Simulation summary

Within r²SCAN, a Ga atom (bonded to 5 O at 1.86 to 2.00 Å) in amorphous gallium zinc oxide with an atomic Ga:Zn ratio of 5:1 (defect-free, quenched sample 4) (remark: such values missed their lab check; a learned potential made the glass) is found to have a C_Q (e²qQ/h) of ⁷¹Ga of -14.7 MHz and a quadrupole asymmetry parameter η of 0.27.

Within HSE, W replacing Si near the interface of a SiO2 overlayer on Si3N4 (1.2 Å into the amorphous SiO2 from interface 2, at a site bonded to 1 N + 3 O) (remark: one site in one model; a metastable level; includes a wider rearrangement of the stack; not converged with the cell's size; this method missed its lab check) is found to have an ε(-1/-2) − E_VBM, a-Si3N4 of 3.44 eV, a thermodynamic transition level (-1/-2), energy below the conduction band minimum of amorphous Si3N4 of 1.00 eV, an ε(-1/-2) − E_VBM, a-SiO2 of 5.78 eV and a thermodynamic transition level (-1/-2), energy below the conduction band minimum of amorphous SiO2 of 1.69 eV.

Within GGA-PBEsol, a cluster of 5 Au atoms on α-cristobalite SiO2(101) terminated by 2.4 OSi(CH3)3 and 2.4 OH groups per square nanometer (lowest form found, unreacted with the surface) (remark: the same calculation in r2SCAN+rVV10 missed its lab check; may include a change of the surface itself; an atom lies within the surface) is found to have a cluster binding energy per atom vs. separated adatoms on the surface (positive = bound) of 1.68 eV, a dissociation energy for loss of one atom as an isolated adatom of 1.54 eV, a formation energy per atom relative to the bulk metal of 1.62 eV, an Eb/n relative to isolated gas-phase atoms (positive = bound) of 2.11 eV and an energy required to break up into separate 3- and 2-atom clusters on the surface of 0.95 eV.

Within LAK on r²SCAN geometries, a Ga atom (bonded to 4 O; 3.12 Å from the defect) at an O vacancy holding one H (charge +1; as H on metal; the missing O was bonded to 2 Ga and 1 Zn; nearest metals Zn at 1.9 Å, Ga at 2.0 Å, Ga at 2.5 Å, Ga at 3.1 Å and Ga at 3.2 Å) in amorphous gallium zinc oxide with an atomic Ga:Zn ratio of 2:1 (remark: such values missed their lab check; a learned potential made the glass) is found to have a C_Q (e²qQ/h) of ⁷¹Ga of -15.2 MHz.

Within rev-vdW-DF2, the surface reaction CH3C* + O* ⟶ CH2C* + OH* on the Ir(100) slab is found to have a length of the breaking C-H bond in the transition state of 1.37 Å, a H···O distance in the TS geometry (bond making) of 1.26 Å, an absolute value of the transition-state imaginary frequency, frozen slab of 1293 cm⁻¹, a net Bader charge of the adsorbate at the transition state of -0.76 e and a change in forward activation energy on including zero-point energy of -0.11 eV.

Within HSE06 at r²SCAN's lattice, P substituting for N paired with a native N interstitial (P_N–N_i) in GaN (charge 0, Cs symmetry, local vibrational mode: the 3rd highest of 4, shared by the defect's N and P, in a phonon gap) (remark: its lab check passed, but had no case like this) is found to have a harmonic vibrational frequency of 392 cm⁻¹.

Within r²SCAN on r²SCAN+rVV10 geometries, Ru-doped 2H-WSe2 (P63/mmc) with 4.17% of W sites substituted (6.7×10²⁰ cm⁻³) (bulk layered crystal, periodic array of neutral dopants, at the undoped r2SCAN+rVV10 lattice, site symmetry mm2, no spin-orbit coupling) (remark: not checked against measurements; another form is close in energy, and other methods may prefer it) is found to have an energy of the conduction-band valley on the K→H line at 0.25 of its length relative to the CB minimum, undoped host of 0.255 eV, a doping-induced change in the energy of the conduction valley at 0.25 of the way along K→H relative to the CBM of 0.036 eV, a valence-band maximum minus the K valence-valley energy, undoped host of 0.224 eV and a doped-minus-undoped depth of the valence valley at K below the valence band edge of -0.033 eV.

the reaction RhF6* → RhF5* + F* on Si-terminated MnP-type RhSi(011) (axes b < a < c) precovered with 7.6 CH3 per nm² (1.58 nm² cell) was studied in r²SCAN+rVV10//rev-vdW-DF2 (remark: the same calculation in rev-vdW-DF2 missed its lab check on clean surfaces' barriers; the layer rearranges into a higher form than its reference, and a lower one may exist; the search may have missed a lower arrangement of the layer), where its energy barrier for the surface reaction from the adsorbed initial state equals 0.28 eV and its change in transition-state energy from the clean surface, with both energies relative to the gas equals 1.59 eV.

An Al atom (bonded to O and 2 C, and to As of the surface) of intact adsorbed AlMe2(OiPr) on bare GaAs(110) (coverage 0.74 per nm²) was studied in HSE06 ΔSCF on r²SCAN+rVV10 geometries (remark: not checked against measurements), where its Al 2p3/2 core-level shift relative to Al bonded to O and 2 C in gas-phase AlMe2(OiPr) equals -1.41 eV.

Within TASK on r²SCAN geometries, Ge-doped BP (F-43m, 6.25% of B sites substituted, 2.7×10²¹ cm⁻³) (periodic array of neutral dopants, at the undoped r2SCAN lattice, no spin-orbit coupling) (remark: the same calculation in HSE06 missed its lab check) is found to have a theoretical doped-minus-undoped band gap difference using the host-like band edges of -0.208 eV.

the reaction Si3H8* → SiH3SiHSiH3* + H* on Ru/Si-terminated CsCl-type RuSi(110) precovered with 12.3 O per nm² (0.97 nm² cell) was studied in harmonic transition-state theory on optB88-vdW//rev-vdW-DF2 (remark: the same calculation in rev-vdW-DF2 missed its lab check on clean surfaces' barriers; the surface itself rearranges; the layer rearranges into a lower form than its reference; an adsorbed state may be short-lived; it may split as it lands; the layer has a lower arrangement that the search missed; the barrier may be too high, as the path starts above the reactants' lowest state; counts from the reactant's rearranged layer; the top may be too high, as its layer is in a higher form than the reactant's; the search may have missed a lower arrangement of the layer; may include a further rebuilding of the surface; a lower path, on which other bonds change too, may exist), where its 200 °C forward rate constant, log10(k/s⁻¹) equals 3.4, its 300 °C forward rate constant, log10(k/s⁻¹) equals 4.9 and its 400 °C forward rate constant, log10(k/s⁻¹) equals 5.9.

the reaction Mo(N(CH3)2)4* → Mo(N(CH3)2)3* + N(CH3)2* on Si-terminated tetragonal MoSi2(112) precovered with 4.8 CH3 per nm² (1.65 nm² cell) was studied in r²SCAN+rVV10//rev-vdW-DF2 (remark: the same calculation in rev-vdW-DF2 missed its lab check on clean surfaces' barriers; the surface itself rearranges; the layer rearranges into a higher form than its reference, and a lower one may exist; DFT didn't follow the whole path), where its energy barrier for the surface reaction from the adsorbed initial state equals 2.37 eV and its ETS − E(gas-phase reactant) equals 1.50 eV.